{"formula": "MnPaTiO6", "sg": "No. 15", "xc": "r2SCAN+U", "shortest Ti–O distance [Å]": 1.86, "shortest Mn–O distance [Å]": 1.94, "shortest Pa–O distance [Å]": 2.13}
{"formula": "BaPt2Sb2", "sg": "No. 12", "xc": "r2SCAN", "atomic volume [A^3/atom]": 24.4}
{"formula": "Cs3MnH6", "sg": "No. 225", "xc": "r2SCAN", "N_3d(EF) of Mn in states/(eV·Mn atom)": 0.63, "N_1s(EF) of H in states/(eV·H atom)": 0.18}
{"formula": "Ta4Nb2W5", "sg": "No. 2", "xc": "r2SCAN", "volume-normalized absorption cross section of a small nanosphere in water (400–700 nm) [μm²/μm³]": 13, "volume-normalized absorption cross section of a small nanosphere in water (700–1350 nm) [μm²/μm³]": 4.8}
{"formula": "Ca2Rh5SnSi2", "sg": "No. 127", "xc": "r2SCAN", "electric field gradient Vzz at Ca [×10²¹ V/m²]": -2.33, "asymmetry parameter of the electric field gradient at Ca": 0.77, "magnitude of the Ca quadrupole coupling constant [MHz]": 2.30, "Ca NQR frequency ν_NQR (highest line) [MHz]": 0.462, "electric field gradient Vzz at Sn [×10²¹ V/m²]": 11.4, "asymmetry parameter of the electric field gradient at Sn": 0.00}
{"formula": "Mn2Pd6B", "sg": "No. 123", "xc": "r2SCAN", "magnetic moment per atom [μB per atom]": 1.04}
{"formula": "K2NiF4-type Sr2MnO4", "xc": "r2SCAN+U shifted to the HSE06 gap", "no(589 nm)": 2.40, "n (E ∥ c, λ = 589 nm)": 2.33}
{"formula": "RbTl2CdBr5", "sg": "No. 140", "xc": "r2SCAN+rVV10", "formation energy [eV atom⁻¹]": -1.22}